Formula  Space group  experiment  Theory  Result
rhombohedral chromium tribromide  -  Curie temperature 32.5 K (BiI3 type), Curie-Weiss temperature 47 K (fit above about 100 K)  r2SCAN+U+rVV10  Curie temperature 56 K; mean field temperature 91 K; Curie Weiss temperature 91 K; magnon bandwidth 27 meV; spin wave stiffness 42 meV Å²; exchange stiffness 0.48 pJ/m
Y2RhSn  P4/mmm  -  DFT (r2SCAN)  nearest neighbours (Y–Rh) 2.97 Å; nearest neighbours (Y–Sn) 3.31 Å
C2NbSn2Zr3  No. 156  -  DFT (r2SCAN)  unscreened plasma energy of free electrons 4.43 eV; least unscreened plasma energy over polarisations 3.01 eV; lowest plasmon 17.41 eV; sunlight absorbed by an opaque piece 46 %; daylight through a 10 nm film 27 %; width of hyperbolic range 0.00 eV
Ga4Rh2RuSr  No. 166  -  DFT (r2SCAN)  states at the Fermi level 0.26 per eV per atom
Cu3Pt5  No. 166  -  DFT (r2SCAN)  states at the Fermi level per eV per atom of its element (Pt 5d) 0.62; states at the Fermi level per eV per atom of its element (Cu 3d) 0.14
Fe6Ga6Hf  No. 71  -  DFT (r2SCAN)  resistivity times mean free path along worst axis 25.2 ×10⁻¹⁶ Ω m²; spin polarisation of current 54 %
Bi2Pd5Sr  No. 71  -  DFT (r2SCAN)  resistivity times mean free path along worst axis 23.0 ×10⁻¹⁶ Ω m²
La4O19Rh6  No. 197  -  DFT (r2SCAN)  mean Bader basin volume (La) 18.1 Å³; mean Bader basin volume (Rh) 10.3 Å³; mean Bader basin volume (O) 11.9 Å³